DFT results

With r2SCAN ΔSCF, we obtain for an O atom (of a hydroxyl; neighbours Zn at 2.00 Å (which has 5 O), Zn at 2.00 Å (4 O), Zn at 2.02 Å (4 O); H at 1.022 Å; 1.02 Å from the defect) at interstitial H (charge +1; as a hydroxyl; nearest metals Zn at 2.4 Å, Zn at 2.4 Å, Zn at 2.4 Å, Zn at 2.5 Å and Zn at 2.5 Å) in In-Zn-O in the amorphous phase (In:Zn at. ratio 1:5) (remark: a learned potential made the glass; without the cell's charged background, about 0.2 eV higher per unit of positive charge) a core-level O 1s binding-energy shift (relative to its element's mean in the defect-free film) of 1.37 eV.
With PBEsol ΔSCF on r2SCAN+rVV10 geometries, we obtain for an O atom (bonded to C, and to Zr of the surface; accepting an H bond from O) of intact adsorbed acetylacetone (enol) on bare monoclinic ZrO2(-111) (coverage 0.75 per nm²) (remark: not checked against measurements; at best metastable, as a reacted form is lower) a core-level O 1s binding-energy shift (relative to O bonded to C in gaseous Hacac) of -1.24 eV.
With PBEsol ΔSCF on r2SCAN+rVV10 geometries, we obtain for an O atom (in CO; bonded to C) of the adsorbed product of the step Ni(CO)4 → Ni(CO)3* + CO* on bare Ru(0001) surface (θ = 0.99 nm⁻²) (remark: not checked against measurements; the product may have lower forms) a core-level O 1s binding-energy shift (relative to O bonded to C in gaseous Ni(CO)4, after adding the adsorbate-free surface's work function) of -3.40 eV.
With r2SCAN ΔSCF on HSE06 geometries, we obtain for an O atom (bonded to 2 Si at 1.61 to 1.64 Å with an angle of 139°; 3.5 Å from the defect's centre; 0.8 Å into the amorphous SiO2 from the Si0.75Ge0.25/SiO2 interface at the channel's lower face) at a Si dangling bond (backed by two Ge and one Si) (charge 0; spin moment 1 μB; 0.6 Å into the Si0.75Ge0.25 from the Si0.75Ge0.25/SiO2 interface at the channel's lower face) in a stack of HfO₂/SiO₂ on Si₀.₇₅Ge₀.₂₅(001) pseudomorphically strained to Si (remark: atoms' shifts narrowly missed their lab check; one small model of the interface; the alloy is an ordered stand-in; the mean of any spin-split line) a core-level O 1s binding-energy shift (relative to the same atom without the defect) of -0.06 eV.
Calculations on an O atom (neighbours Ga at 1.89 Å (which has 4 O), Ga at 1.94 Å (4 O), Zn at 2.03 Å (4 O), Zn at 2.10 Å (5 O)) in amorphous InGaZnO4 of low density (5.24 g/cm³) (defect-free, quenched sample 2) with HSE06 ΔSCF on r2SCAN geometries (remark: not checked against measurements; a learned potential made the glass) yield a core-level O 1s binding-energy shift (relative to its element's mean in the defect-free film) of 0.80 eV.
Calculations on an O atom (bonded to 1 Si at 1.63 Å and 1 Zr at 2.02 Å with an angle of 164°; at the interface) in a stack of o-phase Hf₀.₅Zr₀.₅O₂(100) on an amorphous SiO₂ layer with HSE06 ΔSCF (remark: atoms' shifts narrowly missed their lab check; one small model of the interface; the alloy is an ordered stand-in) yield a core-level O 1s binding-energy shift (relative to the mean line inside the orthorhombic Hf0.5Zr0.5O2) of 0.40 eV.
Calculations on an O atom (neighbours Ga at 1.86 Å (which has 4 O), Ga at 1.92 Å (4 O), In at 2.12 Å (6 O), In at 2.62 Å (6 O); 2.42 Å from the defect) at interstitial H (charge -1; as H on metal; nearest metals Ga at 1.9 Å, In at 2.0 Å, Zn at 2.5 Å, In at 3.0 Å and In at 3.1 Å) in amorphous mixed oxide of indium, gallium and zinc in the atomic proportions 2:1:1 with HSE06 ΔSCF on r2SCAN geometries (remark: not checked against measurements; a learned potential made the glass; usually not the lowest form at this charge; without the cell's charged background, about 0.2 eV higher per unit of positive charge) yield a core-level O 1s binding-energy shift (relative to its element's mean in the defect-free film) of 0.39 eV.
With r2SCAN ΔSCF, we obtain for a random atom in In-Ga-O in the amorphous phase (In:Ga at. ratio 1:1) (no defects introduced) (remark: not checked against measurements; a learned potential made the glass) a core-level O 1s binding-energy shift (relative to its element's mean in the defect-free film, mean over the 3 sites where it's bonded to 3 In) of -0.59 eV, a core-level O 1s binding-energy shift (relative to its element's mean in the defect-free film, mean over the 5 sites where it's bonded to 3 In and 1 Ga) of 0.19 eV and a core-level O 1s binding-energy shift (relative to its element's mean in the defect-free film, mean over the 8 sites where it's bonded to 1 In and 2 Ga) of 0.24 eV.
Calculations on an O atom (in C5MoO5; bonded to C, and to 2 Mo of the surface) of the adsorbed product of the step Mo(CO)6 → Mo(CO)5* + CO* on bare Mo(110) (coverage 0.89 per nm²) with PBEsol ΔSCF on r2SCAN+rVV10 geometries (remark: not checked against measurements; the product may have lower forms) yield a core-level O 1s binding-energy shift (relative to O bonded to C in gaseous hexacarbonylmolybdenum, after adding the adsorbate-free surface's work function) of -3.58 eV.
Calculations on an O atom (bonded to 2 H, and to Ta of the surface) of intact adsorbed H2O on clean, distorted cubic TaN(100) surface (θ = 0.65 nm⁻²) with PBEsol ΔSCF on r2SCAN+rVV10 geometries (remark: not checked against measurements; the thin slab distorts; the surface is metastable, as it has a lower form; the slab is probably too thin, so it may be 0.4 eV off; at best metastable, as a reacted form is lower) yield a core-level O 1s binding-energy shift (relative to O bonded to 2 H in gaseous H2O, after adding the adsorbate-free surface's work function) of -1.97 eV.
With PBEsol ΔSCF on HSE06 geometries, we obtain for an O atom (bonded to 3 Al at 1.71 to 1.93 Å; 3.0 Å from the defect's centre; 2.9 Å into the amorphous Al2O3 from the interface at the N face (000-1) of GaN) at interstitial H (charge -1; 5.0 Å into the amorphous Al2O3 from the interface at the N face (000-1) of GaN) in a stack of Al2O3 on GaN(0001) (remark: atoms' shifts narrowly missed their lab check; one small model of the interface; the glass has partly ordered) a core-level O 1s binding-energy shift (relative to the same atom without the defect) of -0.26 eV, an initial-state part of the O 1s shift (relative to the same atom without the defect) of -0.27 eV and a final-state (screening) part of the O 1s shift (relative to the same atom without the defect) of 0.01 eV.
With r2SCAN ΔSCF, we obtain for W on Hf's site next to interstitial O in HfZrO4 (Pc) (polar orthorhombic phase, Hf and Zr in alternate (001) planes, charge +2, on the O site with 2 Zr at 2.04 to 2.16 Å and 1 Hf at 2.13 Å, atom: O with 1 O at 1.44 Å, 2 Zr at 2.11 to 2.15 Å and 1 Hf at 2.70 Å, part of the defect) (remark: such values missed their lab check) a core-level O 1s binding-energy shift (relative to the mean over O's sites in the perfect crystal) of 2.61 eV, an initial-state part of the O 1s shift (relative to the mean over O's sites in the perfect crystal) of 2.56 eV and a final-state (screening) part of the O 1s shift (relative to the mean over O's sites in the perfect crystal) of 0.05 eV.
Calculations on the O atom (of those within 4 Å) whose 1s level changes most at an O vacancy (charge +2) in amorphous mixed oxide of indium, gallium and zinc in the atomic proportions 5:1:3 with HSE06 ΔSCF on r2SCAN geometries (remark: not checked against measurements; a learned potential made the glass; without the cell's charged background, about 0.2 eV higher per unit of positive charge; some sites aren't minima in HSE06; some sites include a lasting rearrangement of the glass) yield a core-level O 1s binding-energy shift (relative to its element's mean in the defect-free film, mean over 16 sites) of 0.25 eV, a core-level O 1s binding-energy shift (relative to its element's mean in the defect-free film, lowest of 16 sites) of -0.47 eV, a core-level O 1s binding-energy shift (relative to its element's mean in the defect-free film, highest of 16 sites) of 1.11 eV, a core-level O 1s binding-energy shift (relative to its element's mean in the defect-free film, mean over the 3 sites where it's bonded to 2 In and 2 Zn) of 0.13 eV and a core-level O 1s binding-energy shift (relative to its element's mean in the defect-free film, mean over the 4 sites where it's bonded to 3 In and 1 Zn) of 0.47 eV.
Calculations on an O atom (bonded to 1 H at 0.97 Å, 2 Zn at 1.99 to 2.02 Å and 1 In at 2.28 Å; bonded to the added H; 1.0 Å into the amorphous InGaZnO4 from the interface) at interstitial H (charge +1; 0.1 Å into the amorphous InGaZnO4 from the interface) in a stack of amorphous InGaZnO₄ with an amorphous SiO₂ overlayer (model #2) with r2SCAN ΔSCF on HSE06 geometries (remark: atoms' shifts narrowly missed their lab check; one small model of the interface) yield a core-level O 1s binding-energy shift (relative to the same atom without the defect) of 3.15 eV.
Calculations on an O atom (in OH; bonded to H, and to 3 Co of the surface; one of 2 alike) of reacted H2O2 (split into 2 × OH (on Co)) on bare Co(0001) (coverage 1.19 per nm²) with PBEsol ΔSCF on r2SCAN+rVV10 geometries (remark: not checked against measurements; other products may be lower) yield a core-level O 1s binding-energy shift (relative to O bonded to H and O in gaseous H2O2, after adding the adsorbate-free surface's work function) of -4.09 eV.
Calculations on the O atom (of those within 4 Å) whose 1s level changes most at an O vacancy holding one H (charge -1; with two electrons trapped on metals) in Ga-Zn-O in the amorphous phase (Ga:Zn at. ratio 2:1) with LAK ΔSCF on r2SCAN geometries (remark: not checked against measurements; a learned potential made the glass; without the cell's charged background, about 0.2 eV higher per unit of positive charge; some sites include a lasting rearrangement of the glass; most sites are probably less stable than at charge +1) yield a core-level O 1s binding-energy shift (relative to its element's mean in the defect-free film, mean over 6 sites) of -0.39 eV, a core-level O 1s binding-energy shift (relative to its element's mean in the defect-free film, lowest of 6 sites) of -0.97 eV and a core-level O 1s binding-energy shift (relative to its element's mean in the defect-free film, highest of 6 sites) of 0.62 eV.
With PBEsol ΔSCF on r2SCAN geometries, we obtain for Mg on Sc's site in cubic Sc2O3 (Ia-3) (charge -1, on the Sc site with 6 O at 2.12 Å, atom: O with 3 Sc at 2.05 to 2.13 Å and 1 Mg at 2.13 Å, 2.1 Å from the defect) (remark: such values missed their lab check) a core-level O 1s binding-energy shift (relative to the perfect crystal) of -0.47 eV.
Calculations on an O atom (neighbours Ga at 1.81 Å (which has 4 O), Zn at 1.91 Å (4 O), Zn at 1.94 Å (4 O); 3.72 Å from the defect) at an O vacancy holding one H (charge +1; as H on metal; the missing O was bonded to 2 Ga and 1 Zn; nearest metals Ga at 1.7 Å, Zn at 2.9 Å, Ga at 3.0 Å, Zn at 3.4 Å and Zn at 3.4 Å) in Ga-Zn-O in the amorphous phase (Ga:Zn at. ratio 1:2) with LAK ΔSCF on r2SCAN geometries (remark: not checked against measurements; a learned potential made the glass; without the cell's charged background, about 0.2 eV higher per unit of positive charge) yield a core-level O 1s binding-energy shift (relative to its element's mean in the defect-free film) of 0.14 eV.
With r2SCAN ΔSCF on r2SCAN+rVV10 geometries, we obtain for an O atom (bonded to 3 Ir of the surface) of reacted RuO4 (split into O3Ru (on Ir) and O (on Ir)) on bare Ir(111) surface (θ = 0.98 nm⁻²) (remark: not checked against measurements; other products may be lower) a core-level O 1s binding-energy shift (relative to O bonded to Ru in gaseous RuO4, after adding the adsorbate-free surface's work function) of -3.60 eV, an initial-state part of the O 1s shift (relative to O bonded to Ru in gaseous RuO4, after adding the adsorbate-free surface's work function) of -0.09 eV and a final-state (screening) part of the O 1s shift (relative to O bonded to Ru in gaseous RuO4, after adding the adsorbate-free surface's work function) of -3.51 eV.
With r2SCAN ΔSCF, we obtain for an O atom (neighbours Ga at 1.85 Å (which has 4 O), Zn at 1.90 Å (4 O), Zn at 1.97 Å (4 O)) in amorphous mixed oxide of indium, gallium and zinc in the atomic proportions 1:1:4 (undefected host, quenched structure no. 2) (remark: not checked against measurements; a learned potential made the glass) a core-level O 1s binding-energy shift (relative to its element's mean in the defect-free film) of 0.32 eV.
With LAK ΔSCF on r2SCAN geometries, we obtain for an O atom (neighbours Zn at 1.94 Å (which has 4 O), In at 2.01 Å (5 O), In at 2.10 Å (6 O), Zn at 2.19 Å (4 O); 2.2 Å from the defect) at an O vacancy (charge +2; the missing O was bonded to 2 In, 1 Ga and 1 Zn; nearest metals Zn at 2.1 Å, In at 2.4 Å, Ga at 2.5 Å, In at 2.7 Å and Zn at 3.3 Å) in amorphous In-Ga-Zn oxide (In:Ga:Zn = 3:1:1) (remark: not checked against measurements; a learned potential made the glass; includes a lasting rearrangement of the glass; without the cell's charged background, about 0.2 eV higher per unit of positive charge) a core-level O 1s binding-energy shift (relative to its element's mean in the defect-free film) of 0.28 eV.
Calculations on an O atom (bonded to 1 Ti at 1.77 Å and 1 Hf at 1.93 Å with an angle of 145°; 2.9 Å from the defect's centre; 1.8 Å into the monoclinic HfO2(010) from the electrode's outer plane) at Al on Hf's site (3.3 Å into the monoclinic HfO2(010) from the electrode's outer plane) in a stack of MIM structure with a monoclinic HfO₂(010) dielectric, TiN(001) electrodes and 3.7 × 10¹⁴ cm⁻² of excess O with r2SCAN ΔSCF (remark: atoms' shifts narrowly missed their lab check; one small model of the interface; the shift's zero is unsure by a few tenths of an eV) yield a core-level O 1s binding-energy shift (relative to the mean line 3 to 5.5 Å from the metal in the monoclinic HfO2(010) without the defect) of -1.18 eV.
With PBEsol ΔSCF on r2SCAN+rVV10 geometries, we obtain for an O atom (bonded to C, and to Ti of the surface) of intact adsorbed CO on pristine (001) facet of C54-type TiSi₂ (θ = 0.64 nm⁻²) (remark: not checked against measurements; the thin slab distorts; the surface is metastable, as it has a lower form) a core-level O 1s binding-energy shift (relative to O bonded to C in gaseous CO, after adding the adsorbate-free surface's work function) of -8.11 eV.
With HSE06 ΔSCF, we obtain for an O atom (bonded to 2 Si at 1.64 to 1.65 Å with an angle of 128°; 3.3 Å from the defect's centre; 0.9 Å into the amorphous SiO2 from the interface) at a Si dangling bond (backed by three Si, a centre of the Pb family) (charge +1; 1.1 Å into the Si from the interface) in a stack of SiO2 on Si(110) (remark: atoms' shifts narrowly missed their lab check; one small model of the interface) a core-level O 1s binding-energy shift (relative to the same atom without the defect) of 0.47 eV.